r²SCAN gives an O self-interstitial neighboring a P-for-Si substitution in α-quartz silica (P3221) (charge -1) an O Bader charge (one atom, 3.6 Å from the defect center) of -1.61 e, an O Bader charge (one atom, 3.7 Å from the defect center) of -1.60 e and a Si Bader charge (one atom, 4.6 Å from the defect center) of 3.22 e.